Simulation summary

Q: What does optB86b-vdW on r2SCAN geometries give for Li in solid solution in NiAl (space group Pm-3m) (element-rich limits at μ_i = μ_i(pure element) or where a vacancy formation energy reaches zero, other compounds neglected) (remark: the same calculation in r2SCAN missed its lab check; this route is in doubt)?
A: The activation energy for Ni-vacancy-mediated diffusion at equilibrium under Ni-rich conditions, referenced to the most stable site is 4.86 eV, the equilibrium activation energy Q for diffusion via Al vacancies in the Ni-rich limit, measured from its lowest-energy site is 2.71 eV, the equilibrium activation energy Q for diffusion via Ni vacancies in the Al-rich limit, measured from its lowest-energy site is 2.50 eV and the activation energy for Al-vacancy-mediated diffusion at equilibrium under Al-rich conditions, referenced to the most stable site is 4.61 eV.

Q: What does ωB97M-V//ωB97X-D3(BJ) give for the gas-phase dissociation GeOF⁺ → GeF⁺ + O (remark: not checked against measurements)?
A: The fragmentation energy at 0 K is 1.01 eV.

Q: What does r2SCAN with semicore states give for an O atom (bonded to 2 In and 1 Zn at 1.97 to 2.15 Å) in amorphous InGaZnO4 with a low mass density of 4.75 g cm⁻³ (sample 3, generated by quenching, no defect introduced) (remark: such values missed their lab check; a learned potential made the glass)?
A: The C_Q (e²qQ/h) of ¹⁷O is 6.44 MHz.

Task: estimate the HSE06 on r2SCAN+rVV10 geometries result for polar orthorhombic (Pca21) Hf0.5Zr0.5O2 with Ca on 3.12% of the cation sites and compensating vacancies on 1.56% of the O sites (film orientation (111), biaxial strain +1%, one Zr16Hf15CaO63 SQS, switching path: uniform, polar ↔ spacer layer swap) (remark: not checked against measurements).
Answer: barrier height for polarization switching 48.9 meV per formula unit

Task: estimate the HSE06 on r2SCAN geometries (VASP) result for substitutional N on the C site at the (6,2) double Shockley stacking fault on the (0001) plane in SiC (space group P63mc) (4H polytype, Zhdanov notation read towards the Si face, charge state +1) (remark: not checked against measurements; uncertain by about 0.01 eV from the potential step across the fault).
Answer: segregation energy (on the site nearest the fault plane, negative if bound, from the bulk's hexagonal site, from the side of the polar fault on which the guest's energy is lower) 0.157 eV and segregation energy (on the lowest site near the fault, negative if bound, from the bulk's hexagonal site, from the side of the polar fault on which the guest's energy is lower) 0.034 eV

Task: estimate the PBE0-D3(BJ)//ωB97X-D3(BJ) result for the gas-phase oxidative addition RhCl(CO)2 + NH3 → RhH(NH2)Cl(CO)2 (remark: the same calculation in ωB97M-V missed its lab check on transition metals' reaction enthalpies).
Answer: ΔH_rxn at 298 K 32.3 kJ/mol

Task: estimate the r2SCAN result for an O atom (bonded to 1 In, 1 Ga and 1 Zn at 1.84 to 2.20 Å) in a-In–Ga–Zn–O with cation ratio In:Ga:Zn = 4:2:3 (sample 1, generated by quenching, no defect introduced) (remark: such values missed their lab check; a learned potential made the glass).
Answer: C_Q (e²qQ/h) of ¹⁷O 4.92 MHz and electric field gradient asymmetry parameter 0.28

Q: What does ωB97M-V//ωB97X-D3(BJ) give for the gas-phase dissociation Y(OMe)3 → Y(OMe)2 + OCH3 (remark: not checked against measurements)?
A: The 0 K bond dissociation energy is 4.75 eV.